Simulation summary

crystal, symmetry, system, method, computed smallest direct gap [eV]
Cd₃S₂Se, I4̄m2, -, DFT (LDA), 0.716
ordered Ga₀.₂₅Sc₀.₇₅N, Pmm2, under 8 GPa pressure, DFT-HSE06, 2.583
ordered MoSe₀.₅Te₁.₅, P3m1, [0001] axis strained uniaxially by -2%, HSE06@PBE, 1.216
tetragonal PbTiO3, P4mm, -0.75% uniaxial strain along [110], GLLB-SC, 4.174